Simulation summary

aqueous-phase conversion of [Ir(H2O)6]³⁺ to [Ir(C2H7NO)(H2O)4]³⁺ by uptake of neutral C2H7NO and loss of 2 H2O, ligand, in any protonation state: ethanolamine by ωB97M-V/SMD//B3LYP-D4 with no outer waters (remark: this method missed its lab check; the method's mean absolute error on like measurements is 9.3 log units) => common logarithm of the equilibrium binding constant at 25 °C 18.4, standard Gibbs free energy of reaction at 25 °C -105.0 kJ/mol
aqueous cleavage of the Si-O bond of Si(OH)3-OC2H5 (a cluster model of deposited SiO2) by water, associative reaction in pure water with 3 more waters included explicitly by r2SCAN-D4/SMD//B3LYP-D4 (remark: this method missed its lab check; the change with temperature is unreliable) => log10 of the pseudo-first-order Eyring rate constant per bond in s⁻¹ at 80 °C in pure water -0.7, log10 of the pseudo-first-order Eyring rate constant per bond in s⁻¹ at 160 °C in pure water 0.0
wurtzite AlN, Ga–Mg complex (GaAl–MgAl), charge 0, spin 1/2, about Cs symmetry, nucleus: N with 3 Al at 1.88 to 1.89 Å and 1 Ga at 1.95 Å, 2.99 Å from the atom with the most spin by HSE => isotropic ¹⁴N hfcc 2.68 MHz, ¹⁴N anisotropic hyperfine constant b (A∥ = a + 2b) 3.59 MHz, CQ(¹⁴N) 1.41 MHz, ηQ 0.03, Voronoi spin population of the atom 0.065 electrons, integrated s spin density inside the atomic PAW sphere 0.002 electrons
HfCp(NMe2)3 adsorbed on bare GaN(10-10), molecular adsorbate, areal density 0.55 nm⁻² by r2SCAN+rVV10 (remark: partly dissociated, with a bond stretched by over 18%; at best metastable, as a reacted form is lower in r2SCAN+rVV10) => d_min(Hf_ads-N_surf) 2.21 Å, d_min(N_ads-Ga_surf) 1.95 Å, largest Hf-N bond length change, adsorbed minus free molecule 0.492 Å, largest Hf-C bond length change, adsorbed minus free molecule 0.114 Å, largest C-N bond length change, adsorbed minus free molecule 0.040 Å
monoclinic ZrO2 (P21/c), Cl on O's site next to interstitial F, charge +1, spin 1/2, on the O site with 3 Zr at a mean 2.09 Å, about C1 symmetry, nucleus: Zr with 7 O at 2.06 to 2.26 Å, 2.26 Å from the atom with the most spin by DD-PBE0 on HSE06 geometries (remark: this charge is never the stable one; the isotropic part lacks core polarization) => b(⁹¹Zr) (axial hf coupling, A∥ = a + 2b) 0.40 MHz
zinc blende AlAs (F-43m), Be–Si complex (BeAl–SiAl), charge 0, Cs symmetry, local vibrational mode: the highest of 3 by RPBE at r2SCAN's lattice => harmonic wavenumber for a supercell of 64 lattice sites with single-k-point sampling 492 cm-1
hydroxylated (101) face of α-cristobalite SiO2 with 4.9 OH nm⁻² present as single silanols, band of the rock of CH3 bonded to Si (mixed with the antisymmetric Si-C stretch of CH3 bonded to Si; the 2nd highest in wavenumber of 3 such; 2 modes per cell) at the reacting site before the step O-SiMe3* + Al2Me6 → O-Al2Me5* + SiMe4 (earlier: SiMe3(NMe2) binds at O-H and loses NMe2 as HNMe2), in-plane cell area of 1.6 nm² by GGA-PBEsol (remark: such values missed their lab check in r2SCAN+rVV10) => harmonic band position averaged over modes with intensities as weights 741 cm-1
H-covered Si0.5Ge0.5(100) surface (2×1, 1 H on each dimer atom), etch step (*Ge)(*Si)(*SiH)Ge(OH) + H2O(g) + H2O(g) → (*Si)(*SiH)Ge(OH)2 + *GeH + H2O(g) (H2O breaking the Ge-Ge back bond, with a second H2O as the proton's relay), bond cleavage at the Ge initially bound to O (1.81 Å), Si (2.40 Å), Si (2.47 Å) and Ge (2.45 Å), the broken bond being 2.45 Å long, 1.22 nm² cell by RPBE//r2SCAN+rVV10 (remark: not checked against measurements; one random arrangement of the alloy) => combined adsorption energy E_ads of both molecules in the pre-reaction complex (negative if favourable) -0.11 eV, ΔE_rxn with reactants and products at infinite separation 1.01 eV, adsorbed product complex energy with respect to the isolated reactants 0.98 eV, E_des of the gaseous product 0.03 eV
gas-phase abstraction Ru(chd)(CO)3 + O → Ru(cyclo[CH2CHCHCHCHCH])(CO)3 + OH, chd: 1,3-cyclohexadiene by r2SCAN-D4//ωB97X-D3(BJ) (remark: the same calculation in ωB97M-V missed its lab check on activation energies; the saddle lies below the separated products; a far lower saddle may exist) => ΔH‡ (298 K, triplet path, vs. separated reactants) -142.3 kJ/mol
amorphous In2O3, In atom (neighbours O at 2.14, 2.20, 2.20, 2.34 and 2.41 Å; H at 1.79 Å; nearest metal In at 3.18 Å; 1.79 Å from the defect) at an O vacancy holding two H (charge 0; as two H on metals; the missing O was bonded to 3 In; nearest metals In at 2.2 Å, In at 2.3 Å, In at 2.4 Å, In at 3.2 Å and In at 3.2 Å) by HSE06 ΔSCF on r2SCAN geometries (remark: not checked against measurements; a learned potential made the glass) => In 3d XPS binding energy shift vs. the mean over In atoms in the defect-free film 0.05 eV
H ingress at the Si-terminated (021) face of ZrSi2, axes c < a < b, 1.6 H atoms/nm², from its most stable site up to 2.58 Å deep to that 2.58 to 5.16 Å deep by RPBE on rescaled rev-vdW-DF2 geometries (remark: not checked against measurements) => overall barrier height excluding zero-point energy 0.49 eV
initially bare Si(100), with buckled dimers (p(2×2)), then modified (added Cl: 8.5 per nm²), recoil ejection of SiCl2 from the surface, kick along the outward normal to the group SiCl2 as a whole, which has 2 Si-Si bonds to the surface and whose Si lies 3.57 Å below the highest atom, 1.18 nm² cell at 0 K, one trajectory after a recoil of 6.226 eV by r2SCAN molecular dynamics => Ek of SiCl2 normal to the surface (t = 15.65 fs) 5.29 eV, Ek of SiCl2 normal to the surface (t = 32.38 fs) 3.63 eV, Ek of SiCl2 normal to the surface (t = 56.02 fs) 1.74 eV, Ek of SiCl2 normal to the surface (t = 91.79 fs) 0.26 eV, Ek of SiCl2 normal to the surface (t = 203.08 fs) 0.12 eV, Ek of SiCl2 normal to the surface (t = 310.4 fs) 0.12 eV